| Crystal | Symmetry | Case | Theory | Remark | Result |
|---|---|---|---|---|---|
| Pd7InBi2Te2 | I4/mmm | neutral In-on-Te antisite, 24-atom cell, from the pure elements | AM05 | doubtful: it includes the strain energy of another functional's geometry | formation energy E$_f$ 0.10 eV |
| Pt$_5$MoV$_4$(101) slab | P4/mmm | slab thickness = 10.6 Å | AM05 | - | electronic density of states near the Fermi level (within about 0.2 eV) 1.150 states/eV per atom; spin polarisation near the Fermi level 3.55 %; largest on-site spin moment 1.113 μ_B |
| AlZr$_2$N MAX phase | - | - | HSE06 | - | calculated energy band gap 0.00 eV |
| Rb$_4$CsI$_5$(001) slab | Immm | slab thickness = 13.0 Å | optB88-vdW | - | ionization potential (IP) 5.27 eV |
| CaSb(10$\bar{1}$0) slab | P6$_3$/mmc | slab thickness = 4.1 Å | revTPSS | - | work function 2.88 eV |
| Sn$_2$AlPt$_9$ | P4/mmm | neutral point defect $\mathrm{V_{Pt}}$ (site 3 of 4), supercell size: 24 atoms | r2SCAN | - | avg. 1NN radial relaxation around the defect (+ outward, − inward) -0.025 angstrom; max. displacement of host atoms 0.047 angstrom |
| PdCu$_3$N (copper palladium nitride) | Pm$\bar{3}$m | point defect $\mathrm{S_{N}}$, 1/8 substitution | HSE06 | - | substitution energy E$_{sub}$ 0.58 eV |
| Sn$_2$InCu(110) slab | P4/mmm | slab thickness = 11.3 Å | r2SCAN+SOC | - | surface energy per unit area 0.33 J m⁻² |
| CuNiCo$_{10}$ | P3m1 | - | SevenNet-0 (machine-learned potential) | - | bulk modulus K 148 GPa |
| MoNbN | P3m1 | - | HSE06 | - | electronic density of states near the Fermi level (within about 0.2 eV) 0.513 states/eV per atom; average Fermi velocity 6.826 10⁵ m/s |
| AgNi2GaF8 | Cmmm | - | HISS | - | electron effective mass m* 0.50 mₑ |
| Sc$_4$As$_2$PSe | P4/mmm | - | AM05 | doubtful: it includes the strain energy of another functional's geometry | E$_f$ -1.56 eV per atom |
| tetragonal germanium phosphide | - | - | HSE06 | - | electronic density of states near the Fermi level (within about 0.2 eV) 0.177 states/eV per atom; average Fermi velocity 16.90 10⁵ m/s |
| SrBeF$_4$ (strontium fluoroberyllate) | P2$_1$/c | point defect $\mathrm{Li_{Be}}$, 1/8 substitution | r2SCAN | - | total spin magnetic moment of the cell 1 μ_B; largest on-site spin moment 0.530 μ_B |
| CaHI (calcium hydride iodide) | - | two-dimensional crystal | LDA | - | CBM depth below vacuum 2.94 eV |
| AlAgCo$_2$(11$\bar{2}$0) slab | P$\bar{6}$m2 | slab thickness = 6.7 Å | HISS | - | work function 4.23 eV |
| Rh$_3$Ti$_2$Mg | P4/mmm | neutral point defect $\mathrm{V_{Rh}}$ (next to 4 Mg, 6 Rh and 4 Ti), supercell size: 24 atoms | HSE03 | - | electronic density of states near the Fermi level (within about 0.4 eV) 0.537 states/eV per atom |
| ZnFeO$_3$ | R$\bar{3}$ | point defect $\mathrm{Hg_{Zn}}$, 1/8 substitution | r2SCAN | doubtful: the cells may differ in a second way, such as a distortion that only some of them made, so their differences needn't come from the stated change | average distance from the dopant site to its 3 nearest neighbors 2.179 angstrom |
| AuPd$_5$ | C2/m | neutral point defect $\mathrm{V_{Pd}}$ (site 3 of 3), supercell of 36 atoms, under gold-rich conditions | PBEsol | - | formation energy E$_f$ 1.26 eV |
| AlGa$_3$La(100) slab | I4mm | slab thickness = 4.5 Å | LDA | doubtful | electronic density of states near the Fermi level (within about 0.2 eV) 0.814 states/eV per atom |
| Mg5Zn4 | I4/mmm | (100) surface, 17.5 Å film | r2SCAN | - | work function 3.64 eV |
| Pb$_2$GeBr$_6$ | P$\bar{3}$1m | two-dimensional crystal, 2-layer slab | LDA | - | CBM depth below vacuum 4.51 eV |
| gamma-Rh$_2$SrAs$_2$(101) slab | - | slab thickness = 11.4 Å | HISS | - | work function 4.41 eV |
| Zn$_3$Zr$_2$ | P4/mbm | - | r2SCAN+SOC | - | electronic density of states near the Fermi level (within about 0.4 eV) 0.431 states/eV per atom |